- RuFe (Pm-3m): PET-OMat-S (machine-learned potential) θD from elastic constants 426.0 K
- CuScZn (#63): PBEsol θD from elastic constants 354.4 K
- Ga2InN6Sc3 (#156): PBEsol θD from elastic constants 645.1 K
- TaW (#65): EAM (force field) θD from elastic constants 313.2 K
- AlGaO6Y2 (#187): PBEsol θD from elastic constants 573.9 K
- wurtzite InP (P63mc): vdW-DF-C09 θD from elastic constants 282.5 K; vs expt.: InP (F-43m): Debye temperature 321 K
- 2H-silicon carbide: LDA θD from elastic constants 1153 K; vs expt.: SiC (3C, F-43m): Debye temperature 1200 K (300 K)
- AlAsGa5P5 (#8): MACE-MPA-0 (machine-learned potential) θD from elastic constants 349.8 K